- Na3 O3 Sb1 in I-43m, neutral vacancy on the Na sublattice, 28-atom cell: GGA-PBEsol net μ_spin per cell 0.994 μB, maximum atom-resolved spin moment 0.077 μB
- Al2 In1 N6 Sc2 Y1 in P1, C substitutional on N (site 2 of 6), 5.56% C: GGA-PBE net μ_spin per cell 1 μB, maximum atom-resolved spin moment 0.352 μB
- β-silicon nitride in P6_3/m, neutral vacancy on the N sublattice (site 2 of 2), 42-atom cell: r2SCAN+rVV10 net μ_spin per cell 1 μB, maximum atom-resolved spin moment 0.052 μB
- Zn5SeTe4 in R3m, Au substituting for Zn (site 1 of 5), 1 in 20: GGA-PBEsol (remark: doubtful: the moment doesn't fit the electron count, so bands are partly filled on this k-mesh) net μ_spin per cell 0.555 μB, maximum atom-resolved spin moment 0.073 μB
- marcasite-type ruthenium diantimonide in Pnnm, Co substitutional on Ru, 1 in 8: rSCAN net μ_spin per cell 1 μB, maximum atom-resolved spin moment 0.963 μB
- In6PAs5 in P3m1, neutral As vacancy (site 2 of 5), 36-atom cell: r²SCAN (remark: doubtful) net μ_spin per cell 0.993 μB
- Au1 Cs6 Cu1 O2 in P-6m2, neutral vacancy on the O sublattice, 30-atom cell: GGA-PBEsol (remark: doubtful) net μ_spin per cell 0.243 μB, maximum atom-resolved spin moment 0.003 μB
- titanium dioxide (TiO2) in P3_121, neutral H interstitial defect, 27-atom cell: GGA-PBE net μ_spin per cell 0.926 μB, maximum atom-resolved spin moment 0.155 μB
- Al3 As1 P2 in C222, Ti substitutional on Al (next to 1 As and 3 P), 1 in 12: GGA-PBEsol net μ_spin per cell 1 μB, maximum atom-resolved spin moment 0.712 μB
- ordered TiPtSi0.5Ge0.5 in P-4m2, Cu substitutional on Pt, 1 in 8: GGA-PBEsol (remark: doubtful: the moment doesn't fit the electron count, so bands are partly filled on this k-mesh) net μ_spin per cell 0.622 μB, maximum atom-resolved spin moment 0.074 μB
- RbLuSe2 in R-3m, As substituting for Se, 1 in 14: GGA-PBE net μ_spin per cell 0.992 μB, maximum atom-resolved spin moment 0.253 μB
- scheelite lanthanum niobate, neutral vacancy on the La sublattice, 24-atom cell: SCAN net μ_spin per cell 3 μB, maximum atom-resolved spin moment 0.491 μB